Computed values

r2SCAN+rVV10 run on SiS₂ in P2₁/c, Pd_{Si} defect, 1 out of 12 finished: theoretical widest DOS gap near the Fermi level EF = 1.380 eV, theoretical energy gap between occupied and unoccupied states = 0.844 eV
r²SCAN run on ZnGa₂Po₄ in I4̄2m finished: volume per atom = 33.4 Å³ per atom
r²SCAN run on Ba₂SrReO₆(010) in C2/m, 11.9 Å thick film finished: surface energy per unit area = 0.91 J m-2
HISS run on HgGaTeI, sheet (remark: doubtful) finished: conduction band minimum below the vacuum level = 3.55 eV
LDA run on Sc₃InS₆ in R3, As_{S} defect (site 2 of 2), 16.7% As doping (remark: doubtful: the moment doesn't fit the electron count, so bands are partly filled on this k-mesh) finished: total magnetic moment per cell = 0.757 μ_B, maximum local spin moment = 0.505 μ_B
HISS run on Ca₂Pt₃AgGe₄ in P4̄m2, Pt_{Ge}⁰ defect (site 1 of 3), periodic cell with 30 atoms finished: density of states within about 0.4 eV of the Fermi energy = 0.369 states/eV per atom
rev-vdW-DF2 run on Mo₃VTeSSe₆ in Pm finished: formation energy from the elements = -0.67 eV per atom
r2SCAN+SOC run on Heusler YCu2In in Fm-3m, (110) surface, 9.2 Å film finished: theoretical energy gap = 0.00 eV
HSE run on AgInSnSe₄ in Imma finished: volume per atom = 26.1 Å³ per atom
GGA-PBEsol run on NiGaO₃, (001) film, t_film ≈ 9 Å, surface ∥ parent {0001}_hex, Sc replacing the outermost Ga finished: average nearest-neighbor distance = 1.892 Å, thickness d from the bottommost to the topmost atom = 6.832 Å, nearest-neighbour distance from a substitution site to the rest of the slab = 1.979 Å
GGA-PBEsol run on PtPd₂Au in C2/m (remark: doubtful: it relaxed to a cell whose proportions differ from the given one's by over 8%) finished: θD from the mean sound velocity = 248.5 K
HSE run on Ba₂HfOS₃ in Immm, P_{S} defect (next to 1 Hf), 1 out of 15 (remark: doubtful: it includes the strain energy of another functional's geometry) finished: ΔE_sub = 3.07 eV
r2SCAN+D3(BJ) run on 2Ha-TaSe₂, Ga_{Ta} defect, 1 out of 8 finished: ΔE_sub = 3.05 eV
HSE12 run on Ni₆SbTe₂ in I4mm finished: theoretical energy gap = 0.00 eV
HSE run on Sc₄Cu₂ZnAl in R3̄m (remark: doubtful: it includes the strain energy of another functional's geometry) finished: formation energy from the elements = -0.36 eV per atom
rVV10 run on TiNbMo6 in Amm2, neutral Mo vacancy (site 4 of 4), 32-atom cell finished: density of states within about 0.4 eV of the Fermi energy = 0.742 states/eV per atom